{"formula": "Sn2AuNi (001)", "sg": "Pmmn, orthorhombic", "case": "d_slab = 9.0 Å", "xc": "PBEsol", "calculated VBM–CBM gap [eV]": 0.00}
{"formula": "Al4In3As4Sb3", "sg": "P1, triclinic", "case": "neutral antimony on the indium site (Sb_In) (next to 4 Sb), 42-atom supercell, elemental reference states", "xc": "r2SCAN+D4", "remark": "doubtful: it includes the strain energy of another functional's geometry", "formation energy [eV]": 1.59}
{"formula": "Ag2SnSe3", "sg": "Fdd2", "xc": "optB86b-vdW", "remark": "doubtful: the k-points may have missed a band edge, or a crossing of bands", "calculated HOMO-LUMO energy gap ΔEHL [eV]": 0.042}
{"formula": "SrHOBr", "sg": "P63mc", "case": "Cl substituting for O, 1 in 8", "xc": "PBE0", "remark": "doubtful: differences from other cells or methods may come from unequal k-meshes, smearings or other settings", "maximum atom-resolved spin moment [μ_B]": 0.681}
{"formula": "CoCr (001)", "sg": "Pmma, orthorhombic", "case": "d_slab = 4.3 Å", "xc": "r²SCAN", "N(E) within ~0.2 eV of EF [states/eV per atom]": 1.410}
{"formula": "SnNbTi2", "sg": "Ama2, orthorhombic", "case": "neutral tin on the titanium site (Sn_Ti) (site 2 of 2), 32-atom supercell", "xc": "r²SCAN", "average displacement of first-nearest-neighbor atoms away from the defect site [Å]": 0.043, "maximum host-atom displacement [Å]": 0.158}
{"formula": "Ni5Pt2Fe2", "sg": "C2/m, monoclinic", "xc": "HSE06", "total magnetic moment per atom [μ_B/atom]": 1.26}
{"formula": "Au16Pt3PdU4", "sg": "P-43m, cubic", "xc": "r²SCAN", "remark": "doubtful: it includes the strain energy of another functional's geometry", "E_f [eV atom⁻¹]": -0.26}
{"formula": "AuNbS3", "sg": "P21/m", "case": "sheet, 1 layer", "xc": "LDA", "valence band maximum below the vacuum level [eV]": 5.73}
{"formula": "Ga6Se5S", "sg": "Cm, monoclinic", "xc": "r2SCAN+D3(BJ)", "E_f [eV atom⁻¹]": -0.70}
{"formula": "TaHfCa2N4", "sg": "P2/m, monoclinic", "case": "neutral nitrogen self-interstitial (N_i), 32-atom supercell, elemental reference states", "xc": "PBEsol", "formation energy [eV]": 2.66}
{"formula": "Nb3Se2", "case": "two-dimensional (2D) nanosheet", "xc": "mBEEF", "vacuum work function [eV]": 4.26}
{"formula": "Sr2ZrTaO6", "sg": "P-1", "xc": "r²SCAN", "N(E) within ~0.4 eV of EF [states/eV per atom]": 0.228}
{"formula": "NiBaSi2", "sg": "P2_1/m, monoclinic", "xc": "r²SCAN", "remark": "doubtful: this method may have relaxed the cell to another structure than the given one", "volume [Å³/atom]": 20.5}
{"formula": "spinel VMg2O4", "case": "manganese substitutional on vanadium (Mn_V), 1 out of 4", "xc": "HSE06", "total spin moment per cell [μ_B]": 6, "maximum atom-resolved spin moment [μ_B]": 3.720}
{"formula": "Al2IrO6", "sg": "P4_2/mnm, tetragonal", "case": "neutral aluminum on the iridium site (Al_Ir), 36-atom supercell", "xc": "r²SCAN", "average displacement of first-nearest-neighbor atoms away from the defect site [Å]": -0.011, "maximum host-atom displacement [Å]": 0.120}
{"formula": "RbKAg2Te2", "sg": "P-3m1", "xc": "HSE06", "electron effective mass m* [m₀]": 0.13}
{"formula": "Pt (platinum)", "case": "(311)-oriented surface, d_slab = 9.5 Å", "xc": "SevenNet-l3i5 (machine-learned potential)", "surface energy [J/m2]": 1.41, "experiment": "Pt (Fm-3m): mean surface energy 2.28 J/m² (solid at melting point)"}
{"formula": "YScAu2Ga2", "sg": "P-3m1", "case": "(11-20) surface, 4.4 Å film", "xc": "HSE06", "remark": "doubtful: it includes the strain energy of another functional's geometry", "surface energy [J/m2]": 1.39}
{"formula": "alpha-SnO", "sg": "P4/nmm", "case": "Mn substituting for Sn, 1 in 16", "xc": "rVV10", "substitutional energy [eV]": 0.76}
{"formula": "ordered Sn0.5Ge0.5S0.5Se0.5", "sg": "P2_1/m, monoclinic", "case": "two-dimensional (2D) nanosheet, 2-layer-thick film", "xc": "rev-vdW-DF2", "cleavage energy [J/m2]": 0.41}
{"formula": "Sn4CoMn", "sg": "C2/m, monoclinic", "case": "nickel substitutional on cobalt (Ni_Co), 1 out of 4", "xc": "r²SCAN", "remark": "doubtful", "N(E) within ~0.4 eV of EF [states/eV per atom]": 0.431, "spin polarization near EF [%]": 5.13, "total spin moment per cell [μ_B]": 0.519, "maximum atom-resolved spin moment [μ_B]": 3.940}
{"formula": "Pd2Te3", "case": "slab model of the (10-10) surface, ca. 11 Å thick, outermost tellurium exchanged for selenium", "xc": "HSE06", "calculated VBM–CBM gap [eV]": 0.00}
{"formula": "LiAlH4", "sg": "I41/a", "case": "(001) surface, 10.4 Å film", "xc": "HLE16", "calculated direct band gap [eV]": 5.437}